With TASK, we obtain for CH3GeNO (Pnma) (at 2 GPa) a harmonic mean of the directional hole effective masses of 2.747 m_0.

Calculations on hcp Ar (P63/mmc) (at 2 GPa) with MS1 yield a harmonic mean of the directional hole effective masses of 2.320 m_0.

With LDA, we obtain for Sr2Sc2O5 (P4/mmm) (-3% uniaxial strain along [100], other dimensions held) a harmonic mean of the directional hole effective masses of 1.143 m_0.

With GGA-PBEsol, we obtain for HfZrTiO6 (hafnium zirconium titanium oxide) (P3m1, trigonal) a harmonic mean of the directional hole effective masses of 0.704 m_0.

Calculations on BeSb2 (beryllium antimonide) (P21/c, monoclinic) (under 5 GPa) with r²SCAN yield a harmonic mean of the directional hole effective masses of 0.242 m_0.

Calculations on C2P2O6Te2 (C2/c, monoclinic) (under 6 GPa) with rVV10 yield a harmonic mean of the directional hole effective masses of 0.318 m_0.

With r2SCAN+rVV10, we obtain for NaNCO (Cm) (on the lattice of AgNCO) (remark: doubtful) a harmonic mean of the directional hole effective masses of 3.573 m_0.

Calculations on SiC2N4 (Pn-3m) (+3% biaxial strain in the (001) plane) with WC (remark: doubtful) yield a harmonic mean of the directional hole effective masses of 0.862 m_0.